Formula; Space group; Case; Method; Remark; Result; measured
rhombohedral LaAlO3; R-3c; Hf on Al's site next to N on O's site; PBE0; -; trap level Et − Ev (2+/0) 1.78 eV; -
TiSn2O4; #135; titanium self-interstitial (Ti_i); DD-RSH-CAM; -; "trap level Et − Ev (4+/3+) 1.15 eV; trap depth Ec − Et (4+/3+) 1.17 eV"; -
Cu2CdSiSe3S; #8; selenium vacancy (V_Se), site 2a: 0.64 0 0.22; HSE06 hybrid DFT; -; "trap level Et − Ev (2+/0) 0.27 eV; trap depth Ec − Et (2+/0) 1.41 eV; trap level Et − Ev (0/-) 1.62 eV; trap depth Ec − Et (0/-) 0.05 eV"; -
c-Si; -; substitutional sulfur dopant (S_Si); HSE06 hybrid DFT; further charges may be stable; "trap level Et − Ev (2+/+) 0.42 eV; trap depth Ec − Et (2+/+) 0.72 eV; trap level Et − Ev (+/0) 0.85 eV; trap depth Ec − Et (+/0) 0.30 eV"; Si (Fd-3m): defect level below the conduction band 0.61 eV (for S, double donor, singly ionized state, isolated substitutional), defect level below the conduction band 302 meV, or 0.302 eV (for S, substitutional double donor, first ionization level), defect level below the conduction band 0.53 eV (single crystal, for S, S+ level (singly ionised sulfur), donor, thermal emission activation energy, DLTS Arrhenius plot), defect level below the conduction band 0.37 eV (single crystal, for S, donor, singly ionized S center, infrared absorption)
Na5Nd4Si4O16F; #82; oxygen-on-fluorine antisite (O_F); HSE06 hybrid DFT; 4f levels left out; "trap level Et − Ev (+/0) 1.41 eV; trap depth Ec − Et (+/0) 4.91 eV; trap level Et − Ev (0/-) 1.98 eV; trap depth Ec − Et (0/-) 4.34 eV"; -
1T-SnSe2; -; selenium-site nitrogen (N_Se); r2SCAN+rVV10 with HSE06 band edges; -; "trap level Et − Ev (0/-) 0.78 eV; trap depth Ec − Et (0/-) 0.53 eV"; -
two-layer pseudowollastonite (CaSiO3); -; oxygen vacancy (V_O), 8f site at (0.23, 0.4, 0.39); r2SCAN with HSE06 band edges; further charges may be stable; "trap level Et − Ev (2+/+) 2.42 eV; trap depth Ec − Et (2+/+) 4.12 eV"; -
MgGaF5; #20; gallium self-interstitial (Ga_i); r2SCAN with HSE06 band edges; further charges may be stable; "trap level Et − Ev (3+/+) 5.43 eV; trap depth Ec − Et (3+/+) 2.90 eV"; -